Simulation summary

We ran HISS on Hg₅ZnSe₂Te₄ [No. 8] (under an applied pressure of 2 GPa) and found that its calculated lowest direct band-gap energy E_dir is 0.365 eV.